First-principles data

crystal & symmetry & theory & g(E_F) [per eV per atom] \\
\hline
Ru3AlGe2 & #65 & r2SCAN & 0.26 \\
Mg2Pt2Ga3 & #12 & r2SCAN & 0.25 \\